Computed values

the gas-phase reaction MoOCl4 + Si(OSiH3)3 → MoOCl3 + SiCl(OSiH3)3 (second reactant: a molecular model of an E′ centre, which is a threefold Si with an unpaired electron; surface modeled: silica) was studied in PW6B95-D3(BJ)//ωB97X-D3(BJ) (remark: not checked against measurements), where its reaction enthalpy at 298 K equals -295.6 kJ/mol.